{"compound": "La4SbSe2S", "space_group": "Fmmm", "method": "PET-MAD-S 1.6 (machine-learned potential)", "formation energy [eV/atom]": -2.1}
{"compound": "Na2ZnSn2S6", "space_group": "Fdd2", "system": "indium on the tin site, 1/8 substitution", "method": "vdW-DF2", "remark": "doubtful: it includes the strain energy of another functional's geometry", "substitution energy [eV]": 0.7}
{"compound": "V5Cr3", "space_group": "P4/mmm", "system": "(110) surface, 8.2 Å film", "method": "r2SCAN", "mean distance to the nearest neighbour [Å]": 2.405, "distance between the film's outermost nuclei [Å]": 6.022, "shortest distance between two atoms [Å]": 2.382}
{"compound": "Ba2GaSnP", "space_group": "P-1", "system": "neutral H interstitial, 30-atom cell, from the pure elements", "method": "PET-OMat-S (machine-learned potential)", "formation energy [eV]": 0.1}
{"compound": "GeS2", "space_group": "Fdd2", "system": "(010) surface, 9.4 Å film", "method": "PBEsol", "surface energy [J/m2]": 0.3}
{"compound": "Y3Au2Zn3", "system": "(010) film, about 10 Å thick (on the ordered crystal's own axes), with Gd for the outermost Y", "method": "HSE06", "work function [eV]": 3.1}
{"compound": "SnSi3C", "space_group": "C2/m", "system": "neutral silicon vacancy (next to 1 C), periodic cell with 30 atoms", "method": "r2SCAN", "density of states within about 0.4 eV of the Fermi level [states/eV per atom]": 0.270}
{"compound": "MgSn2O3", "space_group": "Pmmn", "method": "rVV10", "volume [Å³/atom]": 18}
{"compound": "ordered Li3AcAs0.5P1.5", "space_group": "Cm", "method": "HSE06", "shear modulus (Hill average) [GPa]": 42.10, "Young's modulus (Hill average) [GPa]": 100.8, "energy of mixing from Li3AcP2 and Li3AcAs2 in the P-3m1 structure [meV/atom]": 2.236, "Poisson's ratio (Hill average)": 0.197, "longitudinal speed of sound in a polycrystal [km/s]": 4.831, "transverse speed of sound in a polycrystal [km/s]": 2.968}
{"compound": "Li7AuN2", "space_group": "Cmmm", "system": "oxygen on the nitrogen site, 1/12 substitution", "method": "r²SCAN+rVV10", "calculated widest gap near the Fermi level [eV]": 0.251, "calculated gap between filled and empty levels [eV]": 0.000}
{"compound": "CsRbH2Cl4", "space_group": "I422", "system": "(100) surface, 14.3 Å film", "method": "r2SCAN", "surface energy [J/m2]": 0.1}
{"compound": "NbSi2C3", "space_group": "Cm", "system": "B substituting for C (next to 2 Nb and 2 Si), 1 in 15", "method": "r²SCAN+SOC", "density of states within about 0.4 eV of the Fermi level [states/eV per atom]": 0.274}
{"compound": "(11-20)-oriented ordered In0.25Ga0.5Al0.25P surface", "space_group": "P3m1", "system": "5.9 Å thick", "method": "BLYP+D3(BJ)", "calculated smallest direct gap [eV]": 1.250}
{"compound": "(110)-oriented RhPt5 surface", "space_group": "P4/mmm", "system": "5.8 Å thick", "method": "HSE06", "remark": "doubtful: it includes the strain energy of another functional's geometry", "surface energy [J/m2]": 2.1}
{"compound": "(110)-oriented Pd2AgSn surface", "space_group": "Fm-3m", "system": "4.5 Å thick", "method": "LDA", "work function [eV]": 4.8}
{"compound": "MgHfZn", "space_group": "P4/nmm", "system": "(100) surface, 6.4 Å film", "method": "rev-vdW-DF2", "remark": "doubtful: it includes the strain energy of another functional's geometry", "surface energy [J/m2]": 1.5}
{"compound": "Y3Pt2Ni", "space_group": "P21/m", "system": "neutral antisite platinum on the nickel sublattice, 24-atom supercell, referenced to the pure elements", "method": "PBEsol", "formation energy [eV]": -1.5}
{"compound": "BaTiAs2O8", "space_group": "P-3", "method": "PBEsol", "onset of strong absorption (10 per μm) [eV]": 3.362, "reflectance at 589 nm [%]": 14.28, "refractive index at 589 nm": 2.215, "extinction coefficient at 589 nm": 0.000, "refractive index at 193 nm": 1.779, "extinction coefficient at 193 nm": 0.951}
{"compound": "ScGaAlN3", "space_group": "P63mc", "system": "phosphorus on the nitrogen site (next to 3 Al and 1 Sc), 1/18 substitution", "method": "LDA", "remark": "doubtful: it includes the strain energy of another functional's geometry", "substitution energy [eV]": 2.3}
{"compound": "NiSi", "space_group": "Pmmn", "system": "zinc on the silicon site, 1/16 substitution", "method": "HSE06", "substitution energy [eV]": 0.2}
{"compound": "(100)-oriented Sr3Al2Sn2 surface", "space_group": "Immm", "system": "11.1 Å thick", "method": "r²SCAN+SOC", "density of states within about 0.2 eV of the Fermi level [states/eV per atom]": 0.708}
{"compound": "ordered Si0.5Ge0.5S", "space_group": "Cm", "method": "rVV10", "energy of mixing from SiS and GeS in the Cmc21 structure [meV/atom]": 19.17}
{"compound": "SrGe2IBr5", "space_group": "Cm", "method": "LDA", "remark": "doubtful", "electron effective mass [m_e]": 0.51}
{"compound": "TiMoSi3C5", "space_group": "P3m1", "system": "niobium on the titanium site, 1/4 substitution", "method": "LDA", "density of states within about 0.4 eV of the Fermi level [states/eV per atom]": 0.364}
{"compound": "Fe2PtNi", "space_group": "I4/mmm", "method": "EAM (force field)", "bulk modulus [GPa]": 173}
{"compound": "CaAu2", "space_group": "Imma", "method": "r2SCAN", "density of states within about 0.4 eV of the Fermi level [states/eV per atom]": 0.312}
{"compound": "(100)-oriented ordered Hg0.5Zn0.5S surface", "space_group": "Pmn21", "system": "9.8 Å thick", "method": "HSE06", "mean distance to the nearest neighbour [Å]": 2.358, "distance between the film's outermost nuclei [Å]": 8.493, "shortest distance between two atoms [Å]": 2.269}
{"compound": "PtPd3Se8", "space_group": "C2/m", "system": "neutral selenium self-interstitial, periodic cell with 36 atoms", "method": "r2SCAN", "density of states within about 0.4 eV of the Fermi level [states/eV per atom]": 0.371}
{"compound": "(100)-oriented SrAgTeF surface", "space_group": "P4/nmm", "system": "4.3 Å thick", "method": "HISS", "electron affinity [eV]": 2.8}
{"compound": "(110)-oriented SrTl surface", "space_group": "Pm-3m", "system": "8.5 Å thick", "method": "r2SCAN", "density of states within about 0.2 eV of the Fermi level [states/eV per atom]": 0.796}
{"compound": "ordered Hf0.5Ti0.5Se1.5Te0.5", "space_group": "Pm", "system": "two-dimensional crystal, 2 monolayers", "method": "HISS", "remark": "doubtful", "calculated band gap [eV]": 0.4}
{"compound": "(101)-oriented CaAgF4 surface", "space_group": "I41/a", "system": "9.9 Å thick", "method": "PBEsol", "remark": "doubtful: the cells may differ in a second way, such as a distortion that only some of them made, so their differences needn't come from the stated change", "surface energy [J/m2]": 0.1}